Simulation summary

## Ba2InS3Cl [Amm2]
r²SCAN+rVV10 results
V/N: 29.5 Å^3/atom

## C6H4O4S2 [P1]
r²SCAN+D4 results
E_form: -0.47 eV per atom

## Al2Cs2As2O7 [Imm2]
r²SCAN+rVV10 results
density ρ: 4.01 g/cm^3
energy relative to competing phases: -27 meV atom⁻¹
cohesive energy (E_coh): 5.05 eV per atom

## elpasolite CrKCs2F6
r²SCAN+U results
E_form: -3.15 eV per atom

## NiBa2TeO6 [Fm-3m]
r²SCAN+U results
E_form: -2.20 eV per atom

## Sn2C3Cl4 [P-3m1]
r²SCAN+rVV10 results
magnetization M: 0.00 Bohr magnetons per atom

## barium hexafluorohafnate [Cmme]
r²SCAN+rVV10 results
computed bandgap: 7.95 eV

## TcN4Cl2 [I4/mmm]
r²SCAN+rVV10 results
V/N: 16.5 Å^3/atom